r2SCAN+rVV10 run on unsaturated bond on a Si atom bonded to three O atoms, close to the interface of SiO₂ on Si(110), 4.3 Å into the amorphous SiO2 from interface 2, total charge 0, reaction: Si• + HCl → Si-Cl + H (remark: one path at one site in one model; the path dips below its end; not checked against measurements) finished: formation energy of the final state from the neutral dangling bond and gas-phase HCl = -0.53 eV